Simulation summary

ZnxRu1−xSe (x = 0.933) (space group F-43m), chemically disordered alloy
functional: r²SCAN
remark: Its Ru was calculated without spin, though such an ion may have a moment. In our three tests the state with spin was the lower, so these values may be a wrong state's
formation energy: -0.74 eV/atom

rhombohedral NbBSe (space group R-3m)
functional: r²SCAN+rVV10
formation energy: -0.93 eV/atom

MoC1−xPx (x = 0.767) (space group P-6m2), chemically disordered alloy
functional: r²SCAN
formation energy: -0.46 eV/atom

tetragonal La2Mo3O12 (space group P-421m)
functional: r²SCAN
formation energy: -2.72 eV/atom
measured: La2Mo3O12 (monoclinic, C2/c): formation enthalpy = -4324 kJ/mol

triclinic Zr2ON2 (space group P1)
functional: r²SCAN
formation energy: -2.40 eV/atom

SrScTbS4 (space group Pnma), chemically disordered alloy
functional: r²SCAN
formation energy: -2.38 eV/atom

hexagonal HfOsP (space group P-62m)
functional: r²SCAN
formation energy: -0.95 eV/atom

PbxMg1−xS (x = 0.745) (space group Fm-3m), chemically disordered alloy
functional: r²SCAN+rVV10
formation energy: -0.88 eV/atom

Al3.5Rh0.5C3 (space group R-3m), chemically disordered alloy
functional: r²SCAN
remark: Its Rh was calculated without spin, though such an ion may have a moment. In our three tests the state with spin was the lower, so these values may be a wrong state's
formation energy: -0.02 eV/atom

YxHo1−xN (x = 0.246) (space group Fm-3m), chemically disordered alloy
functional: r²SCAN
formation energy: -2.02 eV/atom

PtxPo1−xS2 (x = 0.857) (space group P-3m1), chemically disordered alloy
functional: r²SCAN+rVV10
formation energy: -0.35 eV/atom

Ta0.25Cr0.75 (space group Im-3m), random alloy
functional: r²SCAN
formation energy: 0.16 eV/atom

Ba2Ni3O8 (space group C2/m)
functional: r²SCAN+U
formation energy: -1.45 eV/atom

tetragonal Sc5SiS4 (space group I4/m)
functional: r²SCAN
formation energy: -1.88 eV/atom

beta-Ca3Al2N4
functional: r²SCAN
formation energy: -1.33 eV/atom

monoclinic PdSO3 (space group C2/m)
functional: r²SCAN+rVV10
formation energy: -0.91 eV/atom